DFT results

COOH(ads) on IrSi(011) (b < a < c setting) with outermost Si layer / rev-vdW-DF2 / net charge of the adsorbed species by Bader analysis -0.56 e / change in work function due to adsorption of one adsorbate per 1.57 nm² 0.02 eV / ω_max of the adsorbate (harmonic) 3526 1/cm
one zinc atom on free-standing monolayer 1H-WSe2 with one tungsten vacancy / HSE06+rVV10 on r2SCAN+rVV10 geometries (remark: the same calculation in r2SCAN+rVV10 missed its lab check) / binding energy at the global-minimum site with respect to the free atom, positive if bound 3.49 eV / energy at the global minimum site vs. adatom on the pristine sheet -3.28 eV
aqueous Si(OH)3-C(SiH3)3 + H2O reaction (Si–C cleavage, cluster model of SiC or SiCO), 3 further explicit waters, in pure water, direct path with no adduct / LC-ωPBE-D3(BJ)/SMD//B3LYP-D4 (remark: this method missed its lab check; the change with temperature is unreliable) / log₁₀(k_TST/s⁻¹) per bond (pure H₂O, 80 °C) -8.6 / log₁₀(k_TST/s⁻¹) per bond (pure H₂O, 160 °C) -6.3
the reaction Al(C2H5)2* → Al(C2H5)* + C2H5* on Al-terminated Al3Ta(110) / r2SCAN+rVV10//rev-vdW-DF2 (remark: the same calculation in rev-vdW-DF2 missed its lab check; no saddle was found on the path; the top lies below the separated reactants or products) / barrier along the proposed path, relative to the adsorbed reactant 0.09 eV
amorphous In-Ga-Zn oxide (In:Ga:Zn = 5:1:3), O atom (bonded to 3 In; 3.98 Å from the defect) at interstitial H (charge -1; as H on metal; nearest metals Zn at 1.7 Å, Ga at 1.7 Å, Zn at 2.8 Å, Zn at 2.9 Å and Ga at 3.1 Å) / r2SCAN (remark: not checked against measurements; a learned potential made the glass; usually not the lowest form at this charge; includes a lasting rearrangement of the glass; without the cell's charged background, about 0.2 eV higher per unit of positive charge; with the core hole its sign may differ) / initial-state contribution to the O 1s binding energy shift from the average over O atoms in the defect-free film -0.36 eV / initial-state O 1s core-level binding energy shift relative to the same atom in the defect-free structure -0.04 eV
gas-phase dissociative ionization e⁻ + Hthd → thd + H⁺ + 2 e⁻, parent molecule: 2,2,6,6-tetramethyl-3,5-heptanedione (enol), thd: the neutral radical of the 2,2,6,6-tetramethyl-3,5-heptanedionato ligand / B2GP-PLYP-D3(BJ)//ωB97X-D3(BJ) (remark: this method's mean absolute error is over its lab check's limit) / 0 K thermochemical threshold energy 17.74 eV
one Au atom on free-standing pristine monolayer 1H-MoS2 / HSE06+rVV10 on r2SCAN+rVV10 geometries (remark: the same calculation in r2SCAN+rVV10 missed its lab check) / binding energy at the global-minimum site with respect to the free atom, positive if bound 0.80 eV / relative energy of the permeation transition state (reference: isolated atom) 4.84 eV
HfCp(NH) adsorbed on Hf/N-terminated HfN(100) / r2SCAN+rVV10//rev-vdW-DF2 (remark: the same calculation in rev-vdW-DF2 missed its lab check; the program warned about an electronic state) / formation energy w.r.t. Hf(s) + CH4(g) + NH3(g) + H2(g) 3.31 eV
amorphous In2O3, In atom (bonded to 4 O at 2.03 to 2.14 Å), defect-free, quenched sample 3 / LAK on r2SCAN geometries (remark: such values missed their lab check, which had only other elements; a learned potential made the glass) / nuclear quadrupole interaction constant C_Q(¹¹⁵In) -302 MHz
La substitutional at the W site of freestanding single-layer 2H-WSe2 / HSE06 (remark: such sites, shapes and spins missed their lab check) / nearest-neighbor La–Se distance in charge state +1 2.82 angstrom / Bader charge of La for the defect in charge state +1 1.59 e / nearest-neighbor La–Se distance in charge state 0 2.83 angstrom / Bader charge of La for the defect in charge state 0 1.56 e / nearest-neighbor La–Se distance in charge state -1 2.82 angstrom / Bader charge of La for the defect in charge state -1 1.54 e
gas-phase reaction Si(NMe2)3(Me-amd) → Si(NMe2)2(Me-amd) + NMe2, Me-amd: N,N'-dimethylacetamidinato / a collision-limit estimate on ωB97M-V//PBE0-D3(BJ) (remark: not checked against measurements) / common logarithm of an upper bound on the high-pressure-limit rate constant in s⁻¹ at 200 °C -19.2 / common logarithm of an upper bound on the high-pressure-limit rate constant in s⁻¹ at 300 °C -12.3 / common logarithm of an upper bound on the high-pressure-limit rate constant in s⁻¹ at 400 °C -7.4
amorphous In-Ga-Zn oxide (In:Ga:Zn = 1:3:6), O atom (neighbours Zn at 1.86 Å (which has 4 O), Zn at 1.90 Å (4 O), Zn at 1.92 Å (4 O)), defect-free, quenched sample 1 / r2SCAN (remark: not checked against measurements; a learned potential made the glass) / initial-state contribution to the O 1s binding energy shift from the average over O atoms in the defect-free film -0.69 eV
[Ru(C2H7NO)2(H2O)2]3+ (solvent: water), octahedral, doublet, ligand bound by 2 alcohol OH and 2 amine N, protonated at coordinated alcohol O ×2; ligand, in any protonation state: ethanolamine / ωB97M-V/SMD//B3LYP-D4 with 12 explicit outer waters (remark: a structure keeps a stray imaginary mode) / total IAO charge on the outer water molecules 0.68 e
rhodium aluminide (RhAl) (Pm-3m), W(Al) / RPBE (remark: not checked against measurements) / ΔEf relative to the most stable W site (Rh-rich limit set by E_f = 0 for a native defect) 0.00 eV / ΔEf relative to the most stable W site (Al-rich limit set by E_f = 0 for a native defect) 2.07 eV / formation energy relative to the most stable W site, at the midpoint of the chemical potential range 0.55 eV
low-density a-InGaZnO4 (ρ = 5.24 g/cm³), O atom (bonded to 2 In and 1 Zn; 3.77 Å from the defect) at interstitial H (charge -1; as H on metal; nearest metals In at 1.8 Å, In at 2.8 Å, Ga at 3.0 Å, Zn at 3.2 Å and In at 3.3 Å) / LAK on r2SCAN geometries (remark: such values missed their lab check; a learned potential made the glass; usually not the lowest form at this charge; includes a lasting rearrangement of the glass) / oxygen-17 quadrupolar coupling C_Q -3.84 MHz
AlN (P63mc), wurtzite structure, under a constant hydrostatic pressure of 4 GPa, in shear on (0001) along [1-100], other stresses relaxed, stress and strain counted from the hydrostatic state / PBEsol / true shear stress at a shear strain of 21% 17.1 GPa / true shear stress at a shear strain of 24.5% 18.0 GPa / true shear stress at a shear strain of 28% 18.2 GPa / true shear stress at a shear strain of 31.5% 17.5 GPa
wurtzite gallium nitride (P63mc), Ag(i), in its lowest form at each charge / HSE06 (remark: not checked against measurements) / algebraically smallest eigenvalue of Pij, the elastic dipole tensor, in the +1 charge state with EF at the valence-band edge (positive if the crystal expands) 21.9 eV / P2 (principal elastic dipole components ordered P1 ≤ P2 ≤ P3, positive = expansive), q = +1, EF = E_VBM 23.5 eV / largest elastic dipole eigenvalue at charge +1, Fermi energy at the valence-band maximum (positive if the lattice expands) 27.2 eV
amorphous SiO2 with 4.1 OH/nm², RuO4 adsorbed on a full inhibitor layer of trimethoxy(propyl)silane (bound by Si(nPr)(OMe)3 + H* → SiC5H13O2* + CH4O; 2.8 per nm²), 1.45 nm² cell / optB88-vdW//r2SCAN+rVV10 (remark: not checked against measurements; one patch of a glass that a learned potential made; the slab has a lower form) / adsorption energy for molecular (undissociated) adsorption, negative if favorable -0.44 eV
gaseous RhHF2, name: difluorohydridorhodium / ωB97M-V//ωB97X-D3(BJ) (remark: the singlet is spin-contaminated, so the true gap is probably about twice this) / singlet–triplet electronic energy gap (ES − ET) 0.33 eV
the gas-phase dissociation Si(SiCl3)Cl⁻ → Si(SiCl3)⁻ + Cl / ωB97M-V//ωB97X-D3(BJ) (remark: not checked against measurements) / E_diss at 0 K 4.17 eV
hydroxylated w-ZnO(0001) with a bridging OH coverage of 5.6 nm⁻², surface O atom (bonded to H and 2 Zn; accepting an H bond from O; 0.3 Å above the adsorbate-free surface's top heavy atom) beside reacted acetylacetone (enol) (split into C5H7O2 (on Zn) and H (on O)), coverage 0.92 per nm² / r2SCAN ΔSCF on r2SCAN+rVV10 geometries (remark: the slab has an unscreened polarization field; the slab's own field lowers the top's lines by roughly 0.2 eV against the substrate's; other products may be lower) / O 1s core ionization energy (relative to the vacuum level of the surface with no adsorbate, calibrated using one experimental peak) 534.69 eV / oxygen 1s core-electron binding energy shift (ΔCEBE) from the same level in the substrate 1.41 eV / initial-state contribution to the substrate-referenced oxygen 1s binding-energy shift 0.31 eV
Al0.67Sc0.33N (wurtzite), La content 4.17% of cation sites, stress-free, one quasi-random Al30Sc16La2N48 cell / r2SCAN+rVV10 / effective coordination number of Al 4.0 / average bond length of Al 1.913 angstrom / effective coordination number of Sc 4.0 / average bond length of Sc 2.085 angstrom / effective coordination number of La 4.1 / average bond length of La 2.335 angstrom
vapor-phase conversion of Si(OCH3)4 and BH3 into SiH(OCH3)3 and BH2OCH3 by exchange of ligands / r2SCAN-D4//ωB97X-D3(BJ) (remark: not checked against measurements) / enthalpy of activation at 298 K (singlet pathway, from separated reactants) -5.1 kJ/mol
clean Mo(110) surface, surface Mo atom (bonded to 10 Mo, and to B and Cl of the adsorbate; 0.1 Å above the adsorbate-free surface's top heavy atom; one of 2 alike) beside reacted BCl3 (split into BCl (on Mo) and 2 × Cl (on Mo)), coverage 0.89 per nm² / r2SCAN ΔSCF on r2SCAN+rVV10 geometries (remark: its lab check passed, but had no case like this; other products may be lower) / binding energy of the Mo 3d5/2 photoemission line (zero at the Fermi level, calibrated using one measured line) 227.73 eV / molybdenum 3d5/2 core-electron binding energy shift (ΔCEBE) from the same level in the substrate -0.16 eV / initial-state contribution to the substrate-referenced molybdenum 3d5/2 binding-energy shift -0.09 eV / final-state contribution to the Mo 3d5/2 core-level shift relative to the substrate peak -0.07 eV